Q: What does DFT-PBEsol give for ordered In<sub>0.5</sub>Al<sub>1.5</sub>O<sub>3</sub> in Cm?
A: The mean distance between the Al site and its first-shell neighbors is 1.865 Å.